H2O2* on CH2CHCH2-precovered Ir(111), 2.9 CH2CHCH2 nm⁻², 1.03 nm² cell
functional: RPBE//rev-vdW-DF2
remark: the same calculation in rev-vdW-DF2 missed its lab check on clean surfaces; it binds differently on the clean surface
change in adsorption energy relative to the clean surface (positive = weaker binding): 0.17 eV

Ru(acac)2(CO)2 adsorbed on Al-terminated RuAl(100) precovered with 14.9 Al per nm², 1.61 nm² cell, acac: acetylacetonate
functional: r²SCAN+rVV10//rev-vdW-DF2
remark: the same calculation in rev-vdW-DF2 missed its lab check on clean surfaces; the program warned about an electronic state; an adsorbed state may be short-lived; the layer is metastable; the clean surface was searched harder than the layer; it binds differently on the clean surface
change in adsorption energy relative to the clean surface (positive = weaker binding): 2.79 eV

CHOH coadsorbed with acac on Rh(111) (acac preadsorbed at 1.3 nm⁻²), 1.57 nm² cell, acac: acetylacetonate
functional: optB88-vdW//rev-vdW-DF2
remark: the same calculation in rev-vdW-DF2 missed its lab check on clean surfaces; the clean surface's cell may differ in width
change in adsorption energy relative to the clean surface (positive = weaker binding): -0.25 eV

SiH2I2 adsorbed on the Si-terminated Mo3Si(110) surface precovered with 8.9 Si atoms/nm², 1.35 nm² cell
functional: rev-vdW-DF2
remark: this method missed its lab check on clean surfaces; an adsorbed state may be short-lived; it may split as it lands; it binds differently on the clean surface
change in adsorption energy relative to the clean surface (positive = weaker binding): 1.23 eV